{"compound": "monoclinic ZrO2", "space_group": "P21/c", "system": "vacancy of Zr, charge -3, spin 1/2, about C1 symmetry, nucleus: Zr with 7 O at 2.06 to 2.28 Å, 4.08 Å from the atom with the most spin", "method": "DD-PBE0 on HSE06 geometries", "remark": "this charge is never the stable one; the isotropic part is numerically unsure by about 3 MHz; the isotropic part lacks core polarization", "⁹¹Zr isotropic hyperfine coupling constant [MHz]": -10.9}